Calculated properties

Hf$_{6}$OsTe$_{2}$ (No. 189) by rev-vdW-DF2 => formation energy -0.45 eV per atom
Y$_{2}$SbO$_{2}$ (No. 139) by r²SCAN => formation energy -2.97 eV per atom
RbZn$_{4}$As$_{3}$ (No. 166) by r2SCAN+rVV10 => formation energy -0.36 eV per atom
thortveitite-type Cd$_{2}$As$_{2}$O$_{7}$ by r²SCAN => formation energy -1.42 eV per atom
TeO$_{2}$ (No. 113) by r2SCAN+D4 => formation energy -1.08 eV per atom; vs expt.: TeO2 (P41212): formation enthalpy = -322.6 kJ/mol (298 K)
ThPtBe (No. 129) by r²SCAN => formation energy -0.78 eV per atom
Si(OH)$_{2}$F$_{2}$ (No. 61) by r2SCAN+rVV10 => formation energy -2.35 eV per atom
AuTh$_{2}$N$_{2}$ (No. 164) by r²SCAN => formation energy -1.52 eV per atom